Simulation summary

* tetragonal perovskite SrSnO3: PET-MAD-S 1.6 (machine-learned potential) relative energy vs. the Pm-3m polymorph -26.32 meV atom⁻¹
* orthorhombic Lu2FeCoC2 (space group Pmmm), +1.2% biaxial strain in the (100) plane: PBEsol cell length a 3.529 angstrom, cell length b 3.646 angstrom, unit-cell parameter c 6.577 angstrom, crystal density 9.589 g cm⁻³, mean nearest-neighbour (NN) spacing 2.002 angstrom, minimum distance from Fe to its nearest neighbors 1.823 angstrom